1. hexagonal ditungsten trinitride, uniaxial strain ε = +2.4% along [0001]: rVV10 V/N 11.8 Å^3/atom
2. SrN<sub>6</sub> (strontium nitride) in P2<sub>1</sub>/m: r2SCAN meta-GGA median photon energy hν for optical transitions 6.177 eV
3. NbIrGe in P-42m: PET-OMat-S (machine-learned potential) lowest Γ-point phonon frequency excluding acoustic modes (imaginary reported as negative) 100.4 cm⁻¹
4. Zr2TiCrN4 in Imma: r2SCAN meta-GGA V/N 10.7 Å^3/atom